First-principles data

A neutral H interstitial in SnC (P63mc) (32-atom cell) was studied in LDA, where its cell spin magnetic moment equals 0.992 μB and its maximum local spin moment equals 0.474 μB.
Within LDA, an In-on-Sr substitution (InSr) in cubic strontium fluoride (Fm-3m, cubic) (1 of 8 replaced) is found to have a cell spin magnetic moment of 0.927 μB and a maximum local spin moment of 0.346 μB.